When a Lu/BAs(001) Schottky junction is calculated with r²SCAN, the interface energy E_int is -1.83 J/m2. When Ta2AlC on AlAs(110) is calculated with r²SCAN, the interface energy E_int is 1.04 J/m2. When Sr on CdZnTe2(001) is calculated with r²SCAN, the interface energy E_int is -3.60 J/m2. When Mo8P5 on Si(001) is calculated with r²SCAN, the interface energy E_int is 1.15 J/m2. We ran r²SCAN on a PtSn2/GaN(000-1) Schottky junction and found that its interface energy E_int is 1.49 J/m2. When a PtTe2/β-Ga2O3(100) Schottky junction is calculated with r²SCAN, the interface energy E_int is 1.13 J/m2. We ran r²SCAN on Rh2Ge on Ga2AsP(110) and found that its interface energy E_int is 0.66 J/m2. When a Zr/InAlAs2(001) Schottky junction is calculated with r²SCAN, the interface energy E_int is -1.14 J/m2.